Computed values

We ran r2SCAN+rVV10 on rescaled r2SCAN geometries on C migration by the interstitial mechanism in TiSi2 in Cmcm (remark: not checked against measurements) and found that its E$_m$ in the (010) plane (w/o ZPE) is 1.73 eV and its ZPE-corrected (010) in-plane migration barrier (ZPE from r2SCAN) is 1.69 eV.